First-principles data

With r2SCAN+rVV10, we obtain for the etch step *TaOCl + *Cl → TaOCl2(g) (the Ta is an adatom, and takes Cl from the terrace) on Ta(110) with a terrace Cl coverage of 3.3 nm⁻² (1.23 nm² cell) a Ta-Cl separation at the saddle point (bond formed in the reaction) of 2.76 Å, a Ta-Cl interatomic distance at the saddle point, shorter of two bonds the reaction breaks of 3.40 Å, a Ta-Cl distance at the transition state, a bond that the reaction breaks, longer of two of 4.75 Å and a lower-bound estimate of the imaginary harmonic frequency at the transition state of 76 1/cm.